formula & symmetry & theory & magnetic moment per atom [μ_B/atom] \\
\hline
hexagonal MoCo intermetallic & P-6m2, #187 & PBEsol & 0.20 \\